Calculated properties

Within r2SCAN+D3(BJ), Mo2 S5 Se1 W1 (No. 156) is found to have an average volume per atom of 18.3 A^3/atom.

Ba2Ta2O7 (Imma) (+2.4% shear strain between [001] and [010]) was studied in HSE06, where its calculated energy band gap equals 4.54 eV.